Computed values

Task: estimate the r²SCAN result for TlMoBr$_4$ (space group #14).
Answer: highest magnetic moment on any atom 2.13 Bohr magnetons, net magnetization 0.00 T and ferromagnetic stabilization energy relative to the lowest competing magnetic order -8 meV per magnetic atom

Task: estimate the PBEsol result for Tb$_2$Al (space group #140).
Answer: volume 25.7 Å³ per atom

Q: What does HSE06 give for CsScIBr$_3$ (space group #14)?
A: The E$_f$ is -1.86 eV/atom.

Q: What does phonons alone in r2SCAN, at 300 K give for Sc$_3$TiB$_8$ (space group #191) (spin-orbit: if heavy)?
A: The resistivity due to electron-phonon scattering at room temperature is 10.90 μΩ·cm and the electron mean free path λ at room temperature (r2SCAN, with any SOC correction) is 14.3 nm.

Task: estimate the r²SCAN result for TiMo3N (space group P4/nmm).
Answer: calculated bandgap 0.00 eV

Task: estimate the r2SCAN+U result for Sc$_2$WO$_6$ (space group #136).
Answer: density ρ 5.82 g/cm3 and energy relative to competing phases 6 meV per atom

Task: estimate the r²SCAN result for the (111) surface of HfZrO (space group Cmmm).
Answer: E$_{surf}$ 1.93 J m-2

Q: What does r2SCAN+rVV10 give for ScAlCO (space group #156)?
A: The magnetic moment per atom is 0.00 Bohr magnetons per atom.